* CA2(100) surface (C2/c, No. 15): r2SCAN meta-GGA surface energy 0.93 J/m2
* AgInSnSeS3(112) surface (Ima2, No. 46): r2SCAN meta-GGA surface energy 0.41 J/m2
* Pt4CdGa4Si3(10-17) surface (R3m, No. 160): r2SCAN meta-GGA surface energy 1.01 J/m2
* CaPaSb2(001) surface (I41/amd, No. 141): r2SCAN meta-GGA surface energy 0.60 J/m2
* K3BiS3(100) surface (P213, No. 198): r²SCAN+rVV10 surface energy 0.36 J/m2
* GdSb8(BF3)2(BF4)5F38(110) surface (Cm, No. 8): r²SCAN+rVV10 (remark: perhaps lowered by a distortion) surface energy 0.24 J/m2
* Li4MgGa2SnO8 (C2/m), (11-1) surface: r2SCAN meta-GGA (remark: may be polar) surface energy 1.12 J/m2
* NbGaSi(010) surface (Cmcm, No. 63): r2SCAN meta-GGA surface energy 1.82 J/m2
* CaBe2As2(102) surface (I4/mmm, No. 139): r²SCAN+rVV10 surface energy 0.66 J/m2
* Na6LiAl3Ge2O12 (Pc), (110) surface: r2SCAN meta-GGA (remark: perhaps lowered by a distortion) surface energy 1.19 J/m2
* LuHfTaN4 (Cmc21), (130) surface: r2SCAN meta-GGA surface energy 1.57 J/m2
* Mg2InGaI6(101) surface (P21/m, No. 11): r²SCAN+rVV10 surface energy 0.19 J/m2
* Na15MgRh8F48(10-11) surface (P312, No. 149): r2SCAN meta-GGA surface energy 0.36 J/m2
* Mn3H13P7O17(10-2) surface (P1, No. 1): r²SCAN+U+rVV10 (remark: perhaps lowered by a distortion) surface energy 0.17 J/m2
* ZnGa11N12 (P31m), (0001) surface: r2SCAN meta-GGA surface energy 2.32 J/m2
* Sr5Cu2O8(101) surface (I4/mmm, No. 139): r²SCAN+U (remark: may be polar) surface energy 1.16 J/m2